At the PET-OMat-S (machine-learned potential) level, tetragonal CrFe₃ (P4/mmm, no. 123) shows a formation energy from the elements of 0.06 eV atom⁻¹. According to PET-OMat-S (machine-learned potential), trigonal HfZr₂N₃ (P3̄m1, no. 164) has a bulk elastic modulus of 240 GPa.